First-principles data

[HSE06] ordered Hf0.5Ti0.5PtW [Imm2, No. 44], on the lattice of HfTiNi2W2: theoretical electronic band gap = 0.00 eV
[MACE-MPA-0 (machine-learned potential)] Ga6InN4Sb3 [Cm, No. 8]: G_H = 15.69 GPa, Young's modulus E in the Hill approximation = 42.75 GPa, Poisson's ratio from the Hill-averaged bulk and shear moduli = 0.362, aggregate compressional wave velocity V_P = 3.476 km/s, shear sound speed (polycrystalline) = 1.616 km/s, Debye temperature from elastic wave velocities = 203.6 K
[mBJ] ordered MgHf0.5Ti0.5O3 [R3, No. 146] (remark: doubtful): hole effective mass m_h* harmonically averaged over directions = 3.485 m_0
[HSE06] K2CdSnS4 (potassium cadmium tin sulfide) [I-42m, No. 121], at 3 GPa: theoretical E_g^dir = 3.367 eV
[r²SCAN] Si2SO3 [C2, No. 5]: bulk elastic modulus = 32 GPa
[PBEsol] ordered MgS0.25Te0.75 [Cm, No. 8], +2% biaxial strain in the (001) plane: total (electronic + ionic) dielectric constant = 8.1
[LDA] SrNi2Si (strontium nickel silicide) [R-3m, No. 166]: frequency of the lowest Γ-point optical mode (negative values denote imaginary frequencies) = 85.06 1/cm
[vdW-DF3-opt1] CuZnGe [F-43m]: cell volume per atom = 15.4 Å³/atom
[PET-OMat-S+D3(BJ) (machine-learned potential)] Cs5CuSb2 (cesium copper antimonide) [R-3m, No. 166]: G_H = 5.04 GPa, Young's modulus E in the Hill approximation = 13.55 GPa, C11 = 26.52 GPa, C12 = 12.53 GPa, C13 = 4.21 GPa, C33 = 34.60 GPa
[LDA] Ba3Sb2 (barium antimonide) [P-3m1, No. 164]: formation enthalpy = -1.04 eV per atom; vs experiment: Ba3Sb2 (phase not stated): formation enthalpy -733 kJ/mol
[HSE06] NaLi2P (sodium lithium phosphide) [R3m, No. 160] (remark: without LO-TO splitting): maximum zone-center phonon frequency (no LO-TO splitting) = 480 1/cm
[HSE06] ordered MgScMo0.5W0.5O4 [C2/m, No. 12], +0.75% uniaxial strain along [010] (remark: not the ground state): cell volume per atom = 11.7 Å³/atom
[r²SCAN] Mn-Sn compound MnSn2 [P4/mmm, No. 123] (remark: not the ground state): mass per unit volume = 6.749 g/cm3, average nearest-neighbor distance = 2.860 angstrom, length of lattice vector a = 4.733 angstrom, lattice parameter c = 3.212 angstrom, ⟨d⟩ from the Sn site to its 6 NNs = 2.977 angstrom
[GFN1-xTB (tight binding)] In2B6N5P3 [P3m1, No. 156]: electronic density of states near the Fermi level (within about 0.4 eV) = 0.163 states/eV per atom
[r²SCAN] Cd3SnSe4 (cadmium tin selenide) [I-42m, No. 121]: cell volume per atom = 31.0 Å³/atom
[PET-OMAD-S (machine-learned potential)] Sn3SiO8 [Cmmm]: lattice thermal conductivity at 300 K, averaged over x, y and z = 22.61 W/m-K, κ_l,avg (300 K, no isotope scattering) = 23.52 W/m-K